{"formula": "I3NaSr", "sg": "P-6", "xc": "r2SCAN+rVV10", "hole effective mass in the ab plane [m0]": 1.6, "hole effective mass along the c axis [m0]": 3.0}
{"formula": "Sc2S2BrCl", "sg": "Pmm2", "xc": "r2SCAN+rVV10", "hole effective mass along a [m0]": 0.37, "b-axis hole effective mass [m0]": 0.72, "hole effective mass along the c axis [m0]": 18}